DFT results

crystal & symmetry & functional & result \\
\hline
Hf2Pd2Au & Cmcm & r2SCAN & shear elastic modulus 57.2 GPa; E 154 GPa; ν 0.34; ρ 14.2 g/cm³; bulk modulus under hydrostatic loading 163 GPa; universal anisotropy factor A$_U$ 0.37 \\
tetragonal Y-Au-Sn compound Y$_5$Au$_2$Sn & I4/mcm & r2SCAN & mean atomic volume 26.7 Å^3/atom \\
orthorhombic sodium lithium telluride (NaLiTe) & Pnma & r2SCAN+rVV10 & B/G ratio 1.54; longitudinal sound velocity 3.72 km/s; v$_t$ 2.20 km/s; mean acoustic wave velocity 2.43 km/s; Debye temperature 251 K; κ$_L$,min 0.54 W/(m K) \\
trigonal Cs$_3$Tl(SeO$_3$)$_2$ & P$\bar{3}$m1 & r2SCAN & mean atomic volume 23.9 Å^3/atom \\
monoclinic thallium promethium dysprosium selenide (Tl$_3$PmDy$_2$Se$_6$) & C2/m & r2SCAN+rVV10 shifted to the HSE06 gap & RI (long-wavelength limit) 2.74; optical dielectric constant 7.52; index of refraction at 589 nm 3.00; long-wavelength birefringence 0.078; 589 nm birefringence 0.101; direct-transition absorption onset at α = 1 × 10⁴ cm⁻¹ 2.77 eV \\
LiTl2VCl6 & C2/m & r2SCAN+U+rVV10 & formation enthalpy -1.51 eV atom⁻¹ \\
orthorhombic scandium zirconium selenide (ScZrSe$_2$) & Imm2 & r2SCAN & average Sc Bader charge 1.50 e; average Zr Bader charge 1.30 e; average Se Bader charge -1.40 e \\
ErFe2Si2 & I4/mmm & r2SCAN & interband imaginary permittivity ε″ at 0.5 eV 40; interband imaginary permittivity ε″ at 0.75 eV 32; interband imaginary permittivity ε″ at 1 eV 26; interband imaginary permittivity ε″ at 1.25 eV 22; interband imaginary permittivity ε″ at 1.5 eV 20; interband imaginary permittivity ε″ at 2 eV 15 \\
orthorhombic magnesium ruthenium boride (MgRuB$_2$) & Pnma & r2SCAN & mean atomic volume 10.9 Å^3/atom \\
hexagonal U-Hg compound UHg$_2$ & P6/mmm & r2SCAN & U 6d orbital occupancy per atom 3.1; band center ε_6d − E$_F$ of occupied U states -2.53 eV; U 5f orbital occupancy per atom 3.1; band center ε_5f − E$_F$ of occupied U states -0.71 eV; Hg 5d orbital occupancy per atom 9.8; band center ε_5d − E$_F$ of occupied Hg states -7.88 eV \\
orthorhombic lanthanum nickel iridium germanide (La$_2$NiIrGe$_4$) & Amm2 & r2SCAN & 5d-projected local density of states at the Fermi level per eV per lanthanum atom 0.50; 4f-projected local density of states at the Fermi level per eV per lanthanum atom 0.091; 3d-projected local density of states at the Fermi level per eV per nickel atom 0.59; 5d-projected local density of states at the Fermi level per eV per iridium atom 0.41; 4s-projected local density of states at the Fermi level per eV per germanium atom 0.050; 4p-projected local density of states at the Fermi level per eV per germanium atom 0.28 \\
monoclinic rubidium cerium yttrium sulfide (Rb$_2$CeYS$_4$) & P2/m & r2SCAN+rVV10 & m*$_h$,b 17 m_0 \\
monoclinic ReBrCl$_3$ & C2/m & r2SCAN+rVV10 shifted to the HSE06 gap & theoretical absorption onset relative to the band gap 0.20 eV; direct-transition absorption onset at α = 10 × 10⁴ cm⁻¹ 2.60 eV; α$_{dir}$(589 nm) 0.00 per μm; ideal solar cell efficiency η (thickness L = 0.5 μm, direct absorption) 12.6 % \\
monoclinic Ta-Ni-Pd compound Ta$_2$Ni$_3$Pd$_4$ & C2/m & r2SCAN & plasma energy ħω_p 3.25 eV; RMS Fermi velocity 3.21 ×10⁵ m/s; ρλ 15.8 ×10⁻¹⁶ Ω m²; lowest plasma frequency ω$_p$ 2.78 eV; largest intraband plasma frequency 3.66 eV; resistivity scaling figure of merit ρλ for the best axis 12.7 ×10⁻¹⁶ Ω m² \\
monoclinic C$_6$H$_{15}$N$_3$O$_9$ & P2$_1$ & r2SCAN+rVV10 & ⟨V$_{Bader}$⟩(C) 6.1 Å3; ⟨V$_{Bader}$⟩(H) 3.6 Å3; ⟨V$_{Bader}$⟩(O) 15.5 Å3; ⟨V$_{Bader}$⟩(N) 9.8 Å3 \\
tetragonal La-Ag-Al compound LaAg$_6$Al$_2$ & P4/mmm & r2SCAN & plasma energy ħω_p 4.79 eV; RMS Fermi velocity 6.63 ×10⁵ m/s; ρλ 15.2 ×10⁻¹⁶ Ω m²; lowest plasma frequency ω$_p$ 4.71 eV; largest intraband plasma frequency 4.94 eV; resistivity scaling figure of merit ρλ for the best axis 14.2 ×10⁻¹⁶ Ω m² \\